Calculated properties

When C3H4F3NO in P21/c is calculated with DFT-HSE06, the calculated minimum direct band gap is 6.74 eV and the calculated band gap with SOC is 6.74 eV.
When RaS4SiSr in P21/m is calculated with r²SCAN+rVV10, the radium electric field gradient (Vzz) is 12.9 ×10²¹ V/m², the EFG asymmetry parameter η at the Ra site is 0.27, the strontium electric field gradient (Vzz) is -4.12 ×10²¹ V/m², the EFG asymmetry parameter η at the Sr site is 0.66, the Sr quadrupolar coupling magnitude is 30.4 MHz and the highest nuclear quadrupole resonance frequency of strontium is 4.88 MHz.
When AuCo3Zr8 in C222 is calculated with DFT-r2SCAN, the spin contribution to the total magnetic moment with SOC is 1.08 μB per formula unit.
When Sn4GeS6 in Cc is calculated with r²SCAN+rVV10, the Sn 5s electron count per atom (filled states) is 1.8, the Sn 5s-band center vs. VBM (occupied states) is -5.45 eV, the Sn 5p electron count per atom (filled states) is 1.7, the Ge 4s electron count per atom (filled states) is 1.2, the Ge 4s-band center vs. VBM (occupied states) is -10.91 eV and the Ge 4p electron count per atom (filled states) is 2.2.
We ran r²SCAN+rVV10 on I6KNa2Np in R3 and found that its effective density of states in the valence band at 300 K is 2.7e+20 cm⁻³, its splitting between the top valence band and the next same-spin band is 0.08 eV and its energy separation between the spin-up and spin-down valence-band maxima is 1.25 eV.
When Cr2RuSe4 in P-1 is calculated with DFT-r2SCAN, the mean-field critical temperature is 1070 K, the θCW is -928 K, the total magnon bandwidth W_mag is 345 meV and the maximum magnon velocity is 70 km/s.
We ran r²SCAN+SOC on Br3Ca3P in I4132 and found that its valence-band spin-splitting energy is 0.00 meV and its spin splitting ΔCB is 0.00 meV.
When I8Li2Mn3 in R-3m is calculated with DFT-HSE06, the highest Mn on-site moment magnitude within atom-centered spheres is 4.63 μB.
We ran DFT-r2SCAN on Mg3Sc2Zn2 in Cmmm and found that its N_3d(EF) of Sc in states/(eV·Sc atom) is 1.18 and its N_3d(EF) of Zn in states/(eV·Zn atom) is 0.014.
When In2PdSnSr in I4mm is calculated with DFT-r2SCAN, the Sn 5s electron count per atom (filled states) is 1.5, the occupied Sn 5s band center relative to the Fermi level is -7.27 eV, the Sn 5p electron count per atom (filled states) is 3.1 and the occupied Sn 5p band center relative to the Fermi level is -2.39 eV.
We ran r²SCAN+U shifted to the HSE06 gap on BiFeNi2O6 in R3 and found that its refractive index perpendicular to the c axis at 589 nm is 2.69 and its refractive index for 589 nm light polarised parallel to the c-axis is 2.60.
We ran DFT-r2SCAN on ordered Hf0.5Ti1.5Mn in P4/mmm and found that its N_5d(EF) of Hf in states/(eV·Hf atom) is 1.07, its N_3d(EF) of Ti in states/(eV·Ti atom) is 1.14 and its N_3d(EF) of Mn in states/(eV·Mn atom) is 0.94.